Calculated properties

rev-vdW-DF2 gives PdTe₄Zr in P3̄m1, No. 164 a density of 7.119 g cm⁻³, a mean distance to the closest neighbouring atom of 2.805 angstrom, a unit-cell parameter a of 3.996 angstrom, a c-axis lattice parameter of 11.94 angstrom and an avg. NN distance at the Zr site (6 neighbors) of 2.918 angstrom.
Experiment gives SnO2 (P42/mnm) at ambient pressure a density of 6.99 g/cm³. DFT-PBE gives α-PbO2-type SnO2 in Pbcn (at 8 GPa) a density of 7.064 g cm⁻³, a mean distance to the closest neighbouring atom of 2.033 angstrom and an avg. NN distance at the Sn site (7 neighbors) of 2.238 angstrom.
DFT-PBE gives BiRbS₂ in R3̄m, No. 166 a density of 5.047 g cm⁻³, a mean distance to the closest neighbouring atom of 2.998 angstrom, a unit-cell parameter a of 4.195 angstrom, a c-axis lattice parameter of 23.22 angstrom and an avg. NN distance at the S site (3 neighbors) of 2.882 angstrom.
DFT-r2SCAN gives Al₂CTh in R3̄m, No. 166 a density of 6.317 g cm⁻³, a mean distance to the closest neighbouring atom of 2.117 angstrom, a unit-cell parameter a of 8.596 angstrom, a c-axis lattice parameter of 11.02 angstrom and an average first-shell bond length around the Al site of 1.845 angstrom.
DFT-PBE predicts that NaLaTi₂O₆ (sodium lanthanum titanate) in Cmmm, No. 65 has a density of 4.948 g cm⁻³, a mean distance to the closest neighbouring atom of 2.086 angstrom, a unit-cell parameter a of 7.771 angstrom, a b-axis lattice constant of 7.774 angstrom, a c-axis lattice parameter of 3.929 angstrom and an avg. NN distance at the Ti site (6 neighbors) of 1.962 angstrom.
DFT-PBEsol gives L12 Fe₃Ga ((001)-plane biaxial strain: +1.5%) a density of 8.286 g cm⁻³, a mean distance to the closest neighbouring atom of 2.545 angstrom, a shortest Ga–neighbor distance in the first coordination shell of 2.545 angstrom, a first-shell Ga bond distance (max.) of 2.597 angstrom and a strain component in the direction normal to (001) of -2.551 %.
PBE+D3(BJ) predicts that Pt₄S₃Se₂Te₃ in P3m1, No. 156 has a density of 9.511 g cm⁻³, a mean distance to the closest neighbouring atom of 2.572 angstrom, a unit-cell parameter a of 3.605 angstrom, a c-axis lattice parameter of 21.98 angstrom and an avg. NN distance at the Pt site (6 neighbors) of 2.584 angstrom.
DFT-PBEsol gives GaN₂Sc in C2/m, No. 12 a density of 5.721 g cm⁻³, a mean distance to the closest neighbouring atom of 2.131 angstrom, a unit-cell parameter a of 10.21 angstrom, a b-axis lattice constant of 3.084 angstrom, a c-axis lattice parameter of 5.328 angstrom and a ∠(a, c) of the conventional cell of 98.88 deg.